First-principles data

formula, space group, case, functional, E_strained − E_unstrained [meV/atom], average in-plane stress (tensile positive) [GPa]
hexagonal GaAl2N3, P63mc, +1% biaxial (0001) strain at constant perpendicular cell length, PBEsol, 3.184, 4.818